Within PET-OMAD-S (machine-learned potential), Ti$_3$NbAl$_4$ (Pm, no. 6) is found to have a formation energy per atom of -0.35 eV atom⁻¹. CrFe$_4$ (I4/mmm, no. 139) was studied in TM (remark: doubtful), where its formation energy per atom equals 0.05 eV atom⁻¹. Ga$_2$AlAsBi$_2$ (P3m1, no. 156) was studied in r2SCAN+SOC (remark: doubtful: it includes the strain energy of another functional's geometry), where its formation energy per atom equals -0.09 eV atom⁻¹. LuNbN$_2$ (P6$_3$/mmc, no. 194) was studied in LDA (remark: doubtful: it includes the strain energy of another functional's geometry), where its formation energy per atom equals -1.95 eV atom⁻¹. Within SCAN, WSe$_4$ (P4/mcc, no. 124) (remark: doubtful: it includes the strain energy of another functional's geometry) is found to have a formation energy per atom of -0.11 eV atom⁻¹. Ca$_2$LaBiO$_6$ (R$\bar{3}$, no. 148) was studied in AM05, where its formation energy per atom equals -2.38 eV atom⁻¹. Within LDA, In$_2$B$_3$AsBi$_4$ (R3m, no. 160) is found to have a formation energy per atom of 0.52 eV atom⁻¹. Ta$_3$Pd$_2$ (I4/mmm, no. 139) was studied in SevenNet-0 (machine-learned potential), where its formation energy per atom equals -0.31 eV atom⁻¹. Ba4AgAu3Sb4 (C2) was studied in PET-MAD-S 1.6 (machine-learned potential), where its formation energy per atom equals -1.01 eV atom⁻¹. Within optB88-vdW, ScTaIr2 (Cmmm) is found to have a formation energy per atom of -0.79 eV atom⁻¹. CaPtAuIn (R3m, no. 160) was studied in r2SCAN+SOC, where its formation energy per atom equals -0.68 eV atom⁻¹. Within LDA, Mg$_3$HgTe$_4$ (P$\bar{4}$3m, no. 215) is found to have a formation energy per atom of -0.66 eV atom⁻¹.